Computed values

Q: What does PBEsol give for Zr2VIn in P4/mmm (cell parameters taken from Zr2TaIn)?
A: The ⟨d_NN⟩ is 2.949 angstrom and the average V-site bond length (8 nearest neighbors) is 2.903 angstrom.

Task: estimate the r²SCAN result for Ta2MoIr in Fm-3m (cell parameters taken from Ta2NbIr).
Answer: ⟨d_NN⟩ 2.787 angstrom and average Mo-site bond length (8 nearest neighbors) 2.787 angstrom

Task: estimate the r²SCAN+D3(BJ) result for 1T-titanium disulfide (applied [11-20]–[1-100] shear of +2.25%).
Answer: ⟨d_NN⟩ 2.405 angstrom, d_min(Ti–first shell) 2.405 angstrom and maximum first-shell Ti–neighbour separation r_max 2.426 angstrom

Q: What does rVV10 give for Pb2TiF8 in C2/m (cell parameters taken from Sn2TiF8)?
A: The ⟨d_NN⟩ is 2.073 angstrom and the average Pb-site bond length (5 nearest neighbors) is 2.481 angstrom.

Q: What does r²SCAN give for Ti2PtNiGe2 in R3m (+2% strain along [0001], no Poisson relaxation)?
A: The ⟨d_NN⟩ is 2.479 angstrom, the d_min(Ni–first shell) is 2.446 angstrom and the maximum first-shell Ni–neighbour separation r_max is 2.497 angstrom.

Q: What does PBEsol give for Fe2Ni3Au in P4/mmm (cell parameters taken from Fe2Ni3Cu)?
A: The ⟨d_NN⟩ is 2.409 angstrom and the average Au-site bond length (12 nearest neighbors) is 2.585 angstrom.

Q: What does HSE06 give for Cu2Ga2Se3Te in C2 (applied [100]–[010] shear of +3.6%)?
A: The ⟨d_NN⟩ is 2.450 angstrom, the d_min(Ga–first shell) is 2.424 angstrom and the maximum first-shell Ga–neighbour separation r_max is 2.608 angstrom.

Task: estimate the r²SCAN result for Ba3In4O9 in R-3 (cell parameters taken from Ba3Sc4O9).
Answer: ⟨d_NN⟩ 2.214 angstrom and average In-site bond length (6 nearest neighbors) 2.144 angstrom